Computed values

## AlN in P6₃mc, No. 186, ordered alloy with Y on 1 of 4 Al sites, wurtzite-type, uncharged Al₃YN₄ cell in space group P3m1 with full (0001) monolayers of Y, [0001] tensile loading with all other stresses relaxed to zero
r2SCAN results
remark: the cell distorts with no load, and only one orientation of that was followed; a plane has slipped, so the cell is no longer wurtzite
ε_trans (⊥ load, ⊥ [21̄1̄0]) at ε_axial = +1%: -0.2 %
ε_trans (⊥ load, ⊥ [21̄1̄0]) at ε_axial = +2.5%: -0.4 %
ε_trans (⊥ load, ⊥ [21̄1̄0]) at ε_axial = +5%: -0.8 %
ε_trans (⊥ load, ⊥ [21̄1̄0]) at ε_axial = +7.5%: -1.1 %
ε_trans (⊥ load, ⊥ [21̄1̄0]) at ε_axial = +10%: -1.2 %
ε_trans (⊥ load, ⊥ [21̄1̄0]) at ε_axial = +12.5%: -1.3 %

## Mo in Im3̄m, No. 229, ordered alloy with Os on 1 of 16 Mo sites, Mo₁₅Os (Pm-3m), neutral cell, [100] uniaxial tension with lateral and shear stresses relaxed
r2SCAN results
ε_trans (⊥ load, ⊥ [010]) at ε_axial = +1%: -0.3 %
ε_trans (⊥ load, ⊥ [010]) at ε_axial = +2.5%: -0.6 %
ε_trans (⊥ load, ⊥ [010]) at ε_axial = +5%: -1.3 %
ε_trans (⊥ load, ⊥ [010]) at ε_axial = +7.5%: -1.9 %
ε_trans (⊥ load, ⊥ [010]) at ε_axial = +10%: -2.6 %
ε_trans (⊥ load, ⊥ [010]) at ε_axial = +11.2%: -3.0 %